ωB97X-D3(BJ) run on reaction of BBr3 with Si2Cl6 to form BBr2SiCl3 and SiBrCl3 in the gas phase finished: r_B–Si (new bond in product 1) = 2.00 Å, Mayer bond order of the new B-Si bond in the first product = 0.91, partial atomic charge (Hirshfeld) on B in product 1 = 0.01 e, interatomic distance R(Si-Br) of the newly created bond in the second product = 2.18 Å, Mayer bond order (MBO) of the newly formed Si–Br bond in the second product = 1.25, net charge on Si in the second product from Hirshfeld population analysis = 0.32 e